First-principles data

Q: What does r²SCAN+rVV10 give for Cd9Te7Se2 in P-4m2?
A: The mass density is 5.73 g/cm^3, the signed distance to the hull of all other phases (positive above) is 44 meV atom⁻¹ and the atomisation energy per atom is 2.46 eV atom⁻¹.

Q: What does r²SCAN give for NiCuSb2 in P-3m1?
A: The mass density is 8.30 g/cm^3, the signed distance to the hull of all other phases (positive above) is 15 meV atom⁻¹, the atomisation energy per atom is 3.52 eV atom⁻¹ and the total density of states (TDOS) at EF is 0.35 per eV per atom.

Q: What does r²SCAN+rVV10 give for Cs2CuTaSe4 in Pmmn?
A: The mass density is 5.25 g/cm^3, the signed distance to the hull of all other phases (positive above) is 6 meV atom⁻¹ and the atomisation energy per atom is 4.26 eV atom⁻¹.

Task: estimate the r²SCAN result for K3PtF in Pm-3m.
Answer: mass density 4.21 g/cm^3, signed distance to the hull of all other phases (positive above) 91 meV atom⁻¹ and atomisation energy per atom 3.00 eV atom⁻¹